Calculated properties

* monoclinic Sr2Pd4As3 (space group C2, #5), neutral arsenic monovacancy (V_As) (4-fold site), 36-atom cell, from the pure elements: r²SCAN defect formation enthalpy ΔHf 3.0 eV
* tetragonal SrCaSb (space group I4/mmm, #139): HSE12s calculated band-gap energy 0.5 eV
* tetragonal Sc5GeTe4 (space group I4/m, #87), (100) face, 18.2 Å film: r²SCAN electronic density of states near the Fermi level (within about 0.2 eV) 0.548 states/eV per atom
* rhombohedral Au5In (space group R32, #155): r²SCAN unit-cell parameter a 5.031 Å, lattice constant c 14.91 Å
* rhombohedral SrCaPtAl (space group R3m, #160): GGA-PBEsol Debye temperature from elastic constants 138.2 K
* tetragonal ScVAu4 (space group P4/mmm, #123), zinc dopant on a gold site (Zn_Au) (next to 5 Au, 4 Sc and 1 V), 1 in 16: r²SCAN substitution energy E_sub 0.5 eV
* tetragonal Tl2PdBr4 (space group P4/mmm, #123), neutral palladium monovacancy (V_Pd), 28-atom cell, from the pure elements: DFT-LDA (remark: doubtful: it includes the strain energy of another functional's geometry) defect formation enthalpy ΔHf 2.3 eV
* monoclinic Zr3C2O (space group C2/m, #12), (010) face, 9.8 Å film: GGA-PBEsol electronic density of states near the Fermi level (within about 0.2 eV) 0.413 states/eV per atom
* ZrTi2N3 (space group P-3m1), Mn substituting for Ti (site 1 of 2), 8.33% Mn: HSE total spin magnetic moment of the cell 3.775 Bohr magnetons, maximum spin magnetic moment on a single atom 3.940 Bohr magnetons
* rhombohedral ordered In0.25Ga0.75As0.25Sb0.75 (space group R3m, #160), neutral gallium on the indium site (Ga_In), 32-atom cell: HISS electronic density of states near the Fermi level (within about 0.4 eV) 0.033 states/eV per atom
* monoclinic In3Al3N5P (space group Cm, #8), neutral nitrogen monovacancy (V_N) (site 1 of 5), 36-atom cell: GGA-PBEsol (remark: doubtful) total spin magnetic moment of the cell 0.332 Bohr magnetons, maximum spin magnetic moment on a single atom 0.016 Bohr magnetons
* orthorhombic RhIn5 (space group Pmma, #51), thallium dopant on an indium site (Tl_In) (site 2 of 4), 1 in 20: r2SCAN+SOC (remark: doubtful: it includes the strain energy of another functional's geometry) substitution energy E_sub 0.2 eV
* cubic BaZrO3 (space group Pm-3m, #221), lanthanum dopant on a zirconium site (La_Zr), 1 in 8: r²SCAN (remark: doubtful: two programs disagree under PBEsol) substitution energy E_sub 4.6 eV
* rhombohedral WCo4NiSi9 (space group R3m, #160), neutral silicon monovacancy (V_Si) (site 2 of 9), 45-atom cell: optB88-vdW electronic density of states near the Fermi level (within about 0.4 eV) 0.354 states/eV per atom
* hexagonal Y10In3Te3 (space group P-62m, #189), neutral indium monovacancy (V_In), 32-atom cell: BEEF-vdW electronic density of states near the Fermi level (within about 0.4 eV) 0.919 states/eV per atom
* hexagonal In2Se (space group P63/mmc, #194), (0001) face, 5.6 Å film: GGA-PBEsol ionisation energy 4.7 eV